Crystal  Symmetry  System  Theory  Remark  Result
AuO₂ (gold dioxide)  Cmcm  -  PBEsol  -  DOS near EF (about ±0.2 eV) 0.766 states/eV per atom
GaAlNSb  R3m  -  rVV10  doubtful  DOS near EF (about ±0.2 eV) 0.248 states/eV per atom; mean Fermi velocity ⟨vF⟩ 8.957 10⁵ m/s
HfZr₂TiSi₄  Pmm2  at 6 GPa  SCAN  -  DOS near EF (about ±0.2 eV) 0.361 states/eV per atom
WSi₂ (tungsten silicide)  P6/mmm  -  PBEsol+SOC  -  DOS near EF (about ±0.2 eV) 0.419 states/eV per atom; mean Fermi velocity ⟨vF⟩ 7.574 10⁵ m/s
Bi2Pd  I4/mmm  -1.2% uniaxial strain along [110]  optB88-vdW  -  DOS near EF (about ±0.2 eV) 0.423 states/eV per atom; mean Fermi velocity ⟨vF⟩ 8.426 10⁵ m/s; strain energy Es 0.619 meV/atom; uniaxial stress (+ tensile, − compressive) -0.603 GPa
L11 NiCu  -  -  revPBE  doubtful  DOS near EF (about ±0.2 eV) 0.909 states/eV per atom; DOS spin polarization near EF -19.07 %
Ge2Si3C3Sn2  R3m  -  rev-vdW-DF2  -  DOS near EF (about ±0.2 eV) 0.154 states/eV per atom
AuSn₃  Fm3̄m  -  PBE+D3(BJ)  -  DOS near EF (about ±0.2 eV) 0.465 states/eV per atom
HfN  P63/mmc  +3.6% uniaxial strain along [0001], other dimensions held  PBEsol  -  DOS near EF (about ±0.2 eV) 0.291 states/eV per atom; strain energy Es 24.84 meV/atom; uniaxial stress (+ tensile, − compressive) 18.75 GPa
hcp elemental ruthenium  -  +1.5% biaxial strain in the (0001) plane  optB86b-vdW  -  DOS near EF (about ±0.2 eV) 0.805 states/eV per atom; mean Fermi velocity ⟨vF⟩ 6.702 10⁵ m/s; strain energy Es 12.02 meV/atom; mean in-plane normal stress in the tension-positive convention 9.295 GPa
LiHgB₂Si₂  P3̄m1  at 3 GPa  vdW-DF-C09  -  DOS near EF (about ±0.2 eV) 0.234 states/eV per atom
Mg₂PdZn  P4/mmm  -  r2SCAN  -  DOS near EF (about ±0.2 eV) 0.282 states/eV per atom